V<sub>5</sub>Ru<sub>6</sub>Si [No. 65], neutral vanadium-site vacancy (v<sub>V</sub>) (next to 8 Ru), calculated in a cell of 36 atoms by HSE06 -> density of states within about 0.4 eV of the Fermi energy 0.682 states/eV per atom
Hf5C4N [C2/m], (100) surface, 14.1 Å film by HISS -> density of states within about 0.2 eV of the Fermi energy 0.200 states/eV per atom
FeSi, (110) slab, thickness ~14 Å, Mn replacing the outermost Fe atoms by PBEsol -> density of states within about 0.2 eV of the Fermi energy 0.480 states/eV per atom, spin polarization P close to the Fermi level -39.75 %, largest atomic spin magnetic moment 1.413 μ_B
ordered Mg<sub>0.75</sub>Zn<sub>0.25</sub>Se<sub>0.125</sub>S<sub>0.625</sub>Te<sub>0.25</sub> [No. 42] by SevenNet-0 (machine-learned potential) -> S-wave velocity of the polycrystalline material 2.282 km/s, Debye temperature from elastic constants 260.2 K
Ti<sub>3</sub>Ta<sub>2</sub>C<sub>4</sub> [No. 12], (001) slab, film thickness 6.5 Å by r2SCAN -> density of states within about 0.2 eV of the Fermi energy 0.668 states/eV per atom
Y<sub>3</sub>Ru<sub>2</sub>Al<sub>9</sub> [No. 71], Ga substituting for Al (GaAl) (8-fold site), 1 out of 18 by r2SCAN -> density of states within about 0.4 eV of the Fermi energy 0.385 states/eV per atom
Co, (0001) slab, around 15 Å in thickness by PBEsol -> unit cell dimension a 4.514 angstrom, mean nearest-neighbor separation 2.295 angstrom, vertical height h between the lowest and highest atoms 13.31 angstrom
CaCu2O3 [Pmmn], Pd substituting for Cu, 1 in 16 by HSE06 (remark: doubtful: it includes the strain energy of another functional's geometry) -> energy of substitution 0.00 eV